[DD-PBE0] N on O's site in amorphous InGaZnO4 (cooled at 3 K/ps), at an O site originally bonded to In at 2.06 Å, In at 2.09 Å, In at 2.10 Å (remark: a learned potential made the glass; not checked against measurements, and a related check on crystals missed; a single hole may be bound too weakly; one site in one model): effective correlation energy U = 0.86 eV